First-principles data

When bis(ethylcyclopentadienyl)ruthenium adsorbed on a full inhibitor layer of hexafluoroacetylacetone (enol) (bound by Hhfac → C5HO2F6* + ½ H2; 2.5 per nm²), less one molecule per cell, on bare (0001) face of ruthenium (A = 1.57 nm² per cell) is calculated with r2SCAN+rVV10, the d(C_ads–Ru_surf), shortest is 2.51 Å, the precursor Ru height above the top non-hydrogen atom of the undisturbed layer is 0.4 Å and the net molecular charge in the adsorbed state (Bader partitioning) is 0.45 e. When the band of the up-and-down vibration of H bonded to three Mo (mixed with the in-plane vibration of H bonded to three Mo; one mode per cell) at the reacting site before the step F* + H* → HF (earlier: HF dissociates at a bond to H) on bare (110)-oriented Mo (in-plane cell area of 1.1 nm²) is calculated with PBEsol (remark: such values missed their lab check in r2SCAN+rVV10), the harmonic vibrational wavenumber ν̃ is 1152 1/cm. When the initial uptake of PCl3 with no inhibitor on bare Si(100), with buckled dimers (p(2×2)) versus amorphous Si3N4 with 4.3 NH2 and 4.3 NH per nm² (precursor partial pressure 10 Pa) is calculated with transition-state theory on rev-vdW-DF2//r2SCAN+rVV10 (no better than guessing on published processes) (remark: this method missed its lab check on sticking probabilities; first steps on ideal surfaces, not a film's selectivity; one patch of a glass that a learned potential made; the slab has a lower form; this approach missed its lab check on selectivity; uptake on bare Si may be too high), the log₁₀ of the uptake rate on bare Si relative to that on Si$_3$N$_4$ (T = 400 °C) is 1.0, the log₁₀ of the uptake rate on bare Si relative to that on Si$_3$N$_4$ (T = 500 °C) is 1.4 and the log₁₀ of the uptake rate on bare Si relative to that on Si$_3$N$_4$ (T = 600 °C) is 1.4. When Cu on Ta's site in B-Ta2O5 in C2/c (in the growth that favours it most, with chemical potentials relative to the elements of -0.47 eV for Cu and -8.07 eV for Ta) is calculated with r2SCAN with HSE06 band edges (remark: not checked against measurements), the energy of formation for net charge +4 with the electron chemical potential at the VBM is 1.26 eV, the energy of formation for net charge +3 with the electron chemical potential at the VBM is 1.67 eV, the energy of formation for net charge +2 with the electron chemical potential at the VBM is 2.40 eV, the energy of formation for net charge +1 with the electron chemical potential at the VBM is 3.07 eV, the energy of formation for net charge 0 with the electron chemical potential at the VBM is 4.76 eV and the energy of formation for net charge -1 with the electron chemical potential at the VBM is 5.93 eV. When the band of the N-H stretch of weakly hydrogen-bonded NH bonded to two Si (one mode per cell) at the reacting site after the step N-H* + SiH3(NiPr2) → N-SiH3* + HNiPr2 on NH$_2$/NH-terminated β-Si$_3$N$_4$(0001) (6.0 NH$_2$ nm⁻², 6.0 NH nm⁻²) (in-plane cell area of 1.5 nm²) is calculated with r2SCAN+rVV10 (remark: such values missed their lab check in r2SCAN+rVV10; the product may have lower forms; rough for a hydrogen-bonded group), the anharmonic frequency (Morse estimate) is 3302 1/cm. We ran HSE06 on Ge$_{\mathrm{Ga}}$ in wurtzite gallium(III) nitride in No. 186 and found that its d$_{min}$(Ge–N), q = +1 is 1.88 Å and its off-center displacement of Ge (charge state +1) is 0.00 Å. We ran r2SCAN on an In atom (bonded to 4 O and 1 H; to 5 O without the defect; 1.94 Å from the defect) at an O vacancy holding two H (charge 0; as two H on metals; the missing O was bonded to 4 In; nearest metals In at 2.2 Å, In at 2.2 Å, In at 2.2 Å, In at 2.3 Å and In at 3.7 Å) in amorphous In-Ga-Zn-O (In:Ga:Zn = 4:1:1) (remark: not checked against measurements; a learned potential made the glass; includes a lasting rearrangement of the glass; with the core hole its sign may differ) and found that its initial-state In 1s core-level binding energy shift relative to the In average in the defect-free film is 0.53 eV and its initial-state In 1s core-level binding energy shift relative to the same atom in the defect-free structure is 0.47 eV. When the reaction Si-Si + HF → Si-F + H-Si of one molecule with one Si-Si bond in silicon-rich amorphous SiN:H containing 13 at.% hydrogen (modeled as Si$_{52}$N$_{56}$H$_{16}$) (single representative site, bond length 2.41 Å, nearest neighbors 1 H, 2 N and 1 Si for the attacked Si and 3 N and 1 Si for the leaving Si, whose other bonds lie at 107°, 110° and 111° to the breaking bond) is calculated with r2SCAN+rVV10 (remark: the glass is a bond-switching model; other bonds change too), the ΔE$_{ZPE}$ at the TS (vs. free gas + empty glass) is -0.05 eV. We ran r2SCAN+rVV10 on one CO molecule in phosphosilicate glass (PSG) with P:Si = 1:8 (Si$_{32}$P$_4$O$_{74}$ model) (diffusion bottleneck in a single cell, its center 2.21 Å from the closest atom of the guest-free glass, closest contact d(O···O) = 2.53 Å) (remark: not checked against measurements; the glass is a bond-switching model) and found that its energy barrier for permeation from the gas phase to the highest saddle point on the most favourable path through the glass is 0.71 eV, its diffusion barrier (highest point on the lowest-barrier path through the glass, relative to the lowest-energy site) is 1.04 eV and its zero-point contribution to the permeation barrier is 0.05 eV. We ran HSE06 on r2SCAN geometries on an O atom (bonded to 3 In and 1 Zn; 3.08 Å from the defect) at an O vacancy (charge +2; the missing O was bonded to 2 In and 1 Zn; nearest metals In at 2.3 Å, In at 2.4 Å, Zn at 2.8 Å, In at 2.8 Å and In at 3.1 Å) in amorphous In-Ga-Zn-O (In:Ga:Zn = 2:1:2) (remark: such values missed their lab check; a learned potential made the glass; the sign means little, as η is near 1) and found that its NQCC C_Q for ¹⁷O is -2.14 MHz. When an O atom (bonded to 1 In and 3 Zn; 3.31 Å from the defect) at an O vacancy holding one H (charge -1; as H on metal; the missing O was bonded to 1 In, 1 Ga and 2 Zn; nearest metals Zn at 2.1 Å, In at 2.3 Å, Zn at 2.3 Å, Ga at 2.5 Å and Ga at 3.4 Å) in amorphous In-Ga-Zn-O (In:Ga:Zn = 1:1:2) is calculated with HSE06 on r2SCAN geometries (remark: such values missed their lab check; a learned potential made the glass; metals trap two of the electrons, and in HSE06 such forms are almost never as stable as charge +1; includes a lasting rearrangement of the glass), the NQCC C_Q for ¹⁷O is 3.43 MHz. When interstitial N in wurtzite CdS in P63mc (with the pure elements as reservoirs) is calculated with r2SCAN+rVV10 with HSE06 band edges (remark: a lower state may be missing; not checked against measurements), the formation energy with the Fermi level at midgap is 3.21 eV and the defect charge state q (E$_F$ at midgap) is 1 e. When Pca2₁ HfO$_2$ with 6.25% V on cation sites and 3.12% N on anion sites (stress-free, single Hf$_{30}$V$_2$O$_{62}$N$_2$ special quasirandom structure, lowest-barrier path found without constraints for polarization reversal in 32 formula units) is calculated with LDA (remark: not checked against measurements; the saddle is unconfirmed), the barrier height for polarization switching is 48.8 meV per formula unit. When sphalerite-structure GaN:(Ca,Si) with 4.17 at.% Ca and 4.17 at.% Si relative to all cations (0 GPa, Ga$_{44}$Ca$_2$Si$_2$N$_{48}$ quasirandom supercell, single configuration) is calculated with HSE06 on r2SCAN+rVV10 geometries (remark: not checked against measurements), the valence band top measured from that of the wurtzite phase, using anion alignment is 0.44 eV and the lowest unoccupied level relative to that of the wurtzite phase, aligned at the anions is -0.18 eV. We ran B3LYP-D4/C-PCM on the first intermediate in the aqueous cleavage of the Ge-N bond of Ge(OH)3-NH2 (a cluster model of the oxidised surface of a nitride of Ge) by H2O2 (keeping its O-O bond) (3 further explicit waters, etchant at 1 mol/L, associative path; at this point: adduct) and found that its Ge–N_LG distance (LG: leaving group) is 2.066 Å. When amorphous InGaZnO4 of low density (5.24 g/cm³) (defect-free, quenched sample 8) is calculated with LAK ΔSCF on r2SCAN geometries (remark: such values missed their lab check; a learned potential made the glass), the shift in the average binding-energy separation (O 1s minus In 3d) with respect to crystalline In$_2$O$_3$ is 0.05 eV, the change in the average O 1s − Ga 2p binding energy difference relative to crystalline β-Ga$_2$O$_3$ is -0.22 eV and the shift in the average binding-energy separation (O 1s minus Zn 2p) with respect to crystalline ZnO is -0.34 eV.